| formula | space group | functional | remark | result |
|---|---|---|---|---|
| tetragonal CaSiP₂ | I4̄2d, No. 122 | DFT (r2SCAN) | - | atomic volume 21.6 Å³ per atom |
| rhombohedral Hf₃Co₈Ga(0001) surface | R3̄m, No. 166 | DFT (r2SCAN) | on the Hf side of (0001), O next to Hf, H to Co and Hf | r2SCAN E_act for H₂O_ads dissociation 0.26 eV; r2SCAN final-state (FS) energy of H₂O split into neighbouring adsorbates -2.52 eV |